Computed values

When the reaction CpH* → (Cp)* + H* on Si-terminated HfSi(210) (axes b < c < a) is calculated with harmonic transition-state theory on RPBE//rev-vdW-DF2 (remark: the saddle is mainly another motion than the bond's breaking), the base-10 logarithm of the forward reaction rate constant in s⁻¹ at 200 °C is 11.0, the base-10 logarithm of the forward reaction rate constant in s⁻¹ at 300 °C is 11.4, the base-10 logarithm of the forward reaction rate constant in s⁻¹ at 400 °C is 11.7, the log10 of the reverse rate constant in s⁻¹ at 300 °C, per site at unit coverages is 3.5 and the log10 of the reaction probability per gas-surface collision at 300 °C is -7.5.
We ran harmonic transition-state theory on r2SCAN+rVV10//rev-vdW-DF2 on the reaction CO* → C* + O* on Mo(110) precovered with 2.3 acac per nm² (1.75 nm² cell, acac: acetylacetonate) (remark: the same calculation in rev-vdW-DF2 missed its lab check on clean surfaces' barriers; the layer has a lower arrangement that the search missed) and found that its base-10 logarithm of the forward reaction rate constant in s⁻¹ at 200 °C is 2.4, its base-10 logarithm of the forward reaction rate constant in s⁻¹ at 300 °C is 4.1, its base-10 logarithm of the forward reaction rate constant in s⁻¹ at 400 °C is 5.2 and its log10 of the reverse rate constant in s⁻¹ at 300 °C, per site at unit coverages is -12.8.
When the reaction Ir(acac)(CO)2* + H* → Ir(CO)2* + Hacac* on Ir(100) (Hacac: acetylacetone (enol), acac: acetylacetonate) is calculated with harmonic transition-state theory on r2SCAN+rVV10//rev-vdW-DF2 (remark: the same calculation in rev-vdW-DF2 missed its lab check on barriers; the saddle is only one stage's, and another may be higher; DFT didn't follow the whole path), the log10 of the forward reaction rate per site in s⁻¹ at unit coverages and 200 °C is 2.5, the log10 of the forward reaction rate per site in s⁻¹ at unit coverages and 300 °C is 4.4, the log10 of the forward reaction rate per site in s⁻¹ at unit coverages and 400 °C is 5.8 and the log10 of the reverse rate constant in s⁻¹ at 300 °C, per site at unit coverages is 1.8.
We ran harmonic transition-state theory on optB88-vdW//rev-vdW-DF2 on the reaction Ru(C2H5)Cp(CO)2* → Ru(CH3CH)Cp(CO)2* + H* on Ru(10-15) precovered with 8.9 O per nm² (1.69 nm² surface supercell) (remark: the same calculation in rev-vdW-DF2 missed its lab check on clean surfaces' barriers; the layer rearranges into a higher form than its reference, and a lower one may exist; the layer has a lower arrangement that the search missed; the search may have missed a lower arrangement of the layer; may be too fast, as any rise to the separated fragments isn't counted) and found that its base-10 logarithm of the forward reaction rate constant in s⁻¹ at 200 °C is 4.2, its base-10 logarithm of the forward reaction rate constant in s⁻¹ at 300 °C is 5.7 and its base-10 logarithm of the forward reaction rate constant in s⁻¹ at 400 °C is 6.7.
We ran harmonic transition-state theory on r2SCAN+rVV10//rev-vdW-DF2 on the reaction Ni(CH2CHCH2)(Cp)* → Ni(CH2CHCH2)* + (Cp)* on Ni/Si-terminated NiSi(111) precovered with 1.9 (Cp) per nm² (1.54 nm² surface supercell) (remark: the same calculation in rev-vdW-DF2 missed its lab check on clean surfaces' barriers; a lower path may have been missed; may be too fast, as any rise to the separated fragments isn't counted) and found that its base-10 logarithm of the forward reaction rate constant in s⁻¹ at 200 °C is 5.2, its base-10 logarithm of the forward reaction rate constant in s⁻¹ at 300 °C is 6.8, its base-10 logarithm of the forward reaction rate constant in s⁻¹ at 400 °C is 7.9 and its log10 of the reactive uptake coefficient at 300 °C, excluding site blocking by the layer is 0.0.
When the loss of one H atom from adsorbed RuHCl(CO)3 to the Al/Ru-terminated RuAl(110) surface, leaving RuCl(CO)3* and H* is calculated with harmonic transition-state theory on optB88-vdW//rev-vdW-DF2 (remark: the same calculation in rev-vdW-DF2 missed its lab check on barriers), the base-10 logarithm of the forward reaction rate constant in s⁻¹ at 200 °C is 13.0, the base-10 logarithm of the forward reaction rate constant in s⁻¹ at 300 °C is 13.1, the base-10 logarithm of the forward reaction rate constant in s⁻¹ at 400 °C is 13.1 and the log10 of the reverse rate constant in s⁻¹ at 300 °C, per site at unit coverages is 8.0.
When the elementary step NH(ads) + O(ads) → OH(ads) + N(ads) on Rh(100) is calculated with harmonic transition-state theory on optB88-vdW//rev-vdW-DF2 (remark: the same calculation in rev-vdW-DF2 missed its lab check on barriers), the log10 of the forward reaction rate per site in s⁻¹ at unit coverages and 200 °C is 1.9, the log10 of the forward reaction rate per site in s⁻¹ at unit coverages and 300 °C is 3.7, the log10 of the forward reaction rate per site in s⁻¹ at unit coverages and 400 °C is 5.0 and the log10 of the reverse rate constant in s⁻¹ at 300 °C, per site at unit coverages is 5.0.
When the reaction Al(CH3CH(CH2)CH3)3* + Ni(tmeda)Cl2* → Al(CH3CH(CH2)CH3)3Cl* + Ni(tmeda)Cl* on Al-terminated NiAl(100) (tmeda: tetramethylethylenediamine) is calculated with harmonic transition-state theory on rev-vdW-DF2 (remark: this method missed its lab check on barriers; only an estimate, as no saddle converged), the log10 of the forward reaction rate per site in s⁻¹ at unit coverages and 200 °C is -1.3, the log10 of the forward reaction rate per site in s⁻¹ at unit coverages and 300 °C is 1.4, the log10 of the forward reaction rate per site in s⁻¹ at unit coverages and 400 °C is 3.4 and the log10 of the reverse rate constant in s⁻¹ at 300 °C, per site at unit coverages is 1.7.
When the reaction Al(C2H5)2(dmap)* → Al(C2H5)(dmap)* + C2H5* on Al/Cu-terminated η2-CuAl(001) (axes b < c < a) (dmap: 1-dimethylamino-2-propoxide) is calculated with harmonic transition-state theory on optB88-vdW//rev-vdW-DF2 (remark: the same calculation in rev-vdW-DF2 missed its lab check on barriers; the barrier may be too low, as DFT didn't follow the whole path; the barrier may be far too high, as the path may not begin at the reactant's lowest pose), the base-10 logarithm of the forward reaction rate constant in s⁻¹ at 200 °C is 8.2, the base-10 logarithm of the forward reaction rate constant in s⁻¹ at 300 °C is 9.1, the base-10 logarithm of the forward reaction rate constant in s⁻¹ at 400 °C is 9.7, the log10 of the reverse rate constant in s⁻¹ at 300 °C, per site at unit coverages is 5.4 and the log10 of the reaction probability per gas-surface collision at 300 °C is 0.0.
When SiF* → F* + Si* on Co/Si-terminated CoSi2(110) is calculated with harmonic transition-state theory on optB88-vdW//rev-vdW-DF2 (remark: the same calculation in rev-vdW-DF2 missed its lab check on barriers), the base-10 logarithm of the forward reaction rate constant in s⁻¹ at 200 °C is -0.5, the base-10 logarithm of the forward reaction rate constant in s⁻¹ at 300 °C is 1.9, the base-10 logarithm of the forward reaction rate constant in s⁻¹ at 400 °C is 3.5 and the log10 of the reverse rate constant in s⁻¹ at 300 °C, per site at unit coverages is 5.6.
We ran harmonic transition-state theory on optB88-vdW//rev-vdW-DF2 on SiH(CH3)2* → Si(CH3)2* + H* on Pt(111) (remark: the same calculation in rev-vdW-DF2 missed its lab check on barriers; no saddle was found on the path) and found that its base-10 logarithm of the forward reaction rate constant in s⁻¹ at 200 °C is 13.0, its base-10 logarithm of the forward reaction rate constant in s⁻¹ at 300 °C is 13.1, its base-10 logarithm of the forward reaction rate constant in s⁻¹ at 400 °C is 13.1 and its log10 of the reverse rate constant in s⁻¹ at 300 °C, per site at unit coverages is 4.1.
We ran harmonic transition-state theory on optB88-vdW//rev-vdW-DF2 on the elementary step MoOCl4(ads) + SiI3(ads) → MoOCl3(ads) + SiClI3(ads) on Si-terminated hexagonal MoSi2(10-11) (remark: the same calculation in rev-vdW-DF2 missed its lab check on barriers; the surface itself rearranges; an adsorbate has partly split; the path may rise further; only an estimate, as no saddle converged; further bonds break past the saddle) and found that its log10 of the forward reaction rate per site in s⁻¹ at unit coverages and 200 °C is -5.0, its log10 of the forward reaction rate per site in s⁻¹ at unit coverages and 300 °C is -1.9 and its log10 of the forward reaction rate per site in s⁻¹ at unit coverages and 400 °C is 0.3.